{"formula": "C dangling bond with three Si neighbors and an added H atom near the polar 4H-SiC/SiO₂ interface in model 3", "case": "0.9 Å into the 4H-SiC from interface 2, the C face, (000-1), of 4H-SiC against SiO2", "xc": "r²SCAN", "remark": "one site in one model; a lower structure may be missing; the same calculation in HSE06 missed its lab check", "binding energy of H relative to a free H atom (positive if bound), charge state 0 before and after binding [eV]": 4.41, "binding energy relative to an isolated H atom (positive if bound) with the Fermi level at the 4H-SiC valence band maximum [eV]": 4.41, "binding energy relative to an isolated H atom with the Fermi level at midgap of 4H-SiC (positive = bound) [eV]": 4.41, "E_b vs. free H atom (E_F = E_c of 4H-SiC, > 0 if bound) [eV]": 3.12}
{"formula": "B-doped wurtzite Ga₀.₇₅Sc₀.₂₅N with B on 12.5% of cation sites", "case": "stress-free, one quasi-random Ga30Sc12B6N48 cell, uniform polarization reversal through the layered hexagonal structure", "xc": "r2SCAN+rVV10", "spontaneous polarisation along c, taken as half the switched charge [μC/cm2]": 122.3, "mean anion–cation relative displacement [Å]": 1.144, "path-averaged effective charge of an anion [e]": -3.03}